* SiO₂(101) (α-cristobalite, single SiOH: 4.9 nm⁻²), O atom (in a molecule with no bond to the surface; bonded to H and C; donating an H bond to O) of intact adsorbed HCOOH, adsorption density 0.61 nm⁻²: r²SCAN on r²SCAN+rVV10 geometries Bader charge of O (ground state) -1.22 e, Bader charge of O (with the core hole, counting its charge) -0.71 e, adsorbate's gain of Bader electrons with the core hole (which overstates the charge transfer) 0.11
* B4 zinc oxide, V_O–In_Zn, charge +1, atom: O with 3 Zn at 1.99 to 2.00 Å and 1 In at 2.13 Å, 2.1 Å from the defect: r2SCAN (remark: the vacancy's electrons may be shared out unevenly) Bader charge of O (ground state) -1.27 e, change in the Bader charge of O (from the perfect crystal) 0.00 e
* monoclinic HfO2 (space group P21/c), S on O's site next to a vacancy of O, charge 0, on the O site with 3 Hf at 2.04 to 2.14 Å, atom: O with 4 Hf at 2.09 to 2.25 Å, 3.1 Å from the defect: r2SCAN Bader charge of O (ground state) -1.35 e, change in the Bader charge of O (from the perfect crystal) 0.00 e
* am-Al₂O₃ with a surface OH concentration of 7.2 per nm², O atom (bonded to H and S; donating an H bond to O) of intact adsorbed MeSO3H, adsorption density 0.90 nm⁻²: r²SCAN on r²SCAN+rVV10 geometries (remark: one small patch, and a learned potential made the glass; the surface is metastable, as it has a lower form; at best metastable, as a reacted form is lower) Bader charge of O (ground state) -1.33 e, Bader charge of O (with the core hole, counting its charge) -0.75 e, adsorbate's gain of Bader electrons with the core hole (which overstates the charge transfer) 0.12
* amorphous InGaZnO4 with 6.9 OH per nm², surface O atom (bonded to Ga and In; accepting an H bond from N; 0.4 Å below the adsorbate-free surface's top heavy atom) beside reacted Ta(NMe2)5 (turned into C10H31N5Ta (with H from the slab, on Ga and O)), coverage 0.86 per nm²: r²SCAN on r²SCAN+rVV10 geometries (remark: one small patch, and a learned potential made the glass; the surface is metastable, as it has a lower form; other products may be lower) Bader charge of O (ground state) -1.23 e, Bader charge of O (with the core hole, counting its charge) -0.76 e
* wurtzite AlN (space group P63mc), O on N's site next to O on N's site, charge -2, atom: O with 3 Al at 1.72 to 1.84 Å, part of the defect: r2SCAN (remark: leaves out electrons in basins with no nucleus) Bader charge of O (ground state) -1.70 e
* Si(100)-(2×1) slab with one OH at the same end of every dimer in a row and one H at the opposite end, O atom (in OH; bonded to H, and to Si of the surface; accepting an H bond from O) of reacted H2O2 (split into 2 × OH (on Si)), adsorption density 0.85 nm⁻²: r²SCAN on r²SCAN+rVV10 geometries (remark: other products may be lower) Bader charge of O (ground state) -1.43 e, Bader charge of O (with the core hole, counting its charge) -0.83 e, adsorbate's gain of Bader electrons with the core hole (which overstates the charge transfer) 0.19
* rutile SnO2 (space group P42/mnm), Nb on Sn's site next to Zn on Sn's site, charge -1: r2SCAN Bader charge of O (mean over 2 atoms 1.4 Å from the defect's centre) -1.18 e, Bader charge of O (mean over 2 atoms 2.5 Å from the defect's centre) -1.26 e, Bader charge of O (mean over 2 atoms 2.7 Å from the defect's centre) -1.27 e, Bader charge of O (mean over 2 atoms 3.4 Å from the defect's centre) -1.29 e, Bader charge of O (mean over 2 atoms 3.5 Å from the defect's centre) -1.29 e, Bader charge of Sn (mean over 4 atoms 4.5 Å from the defect's centre) 2.57 e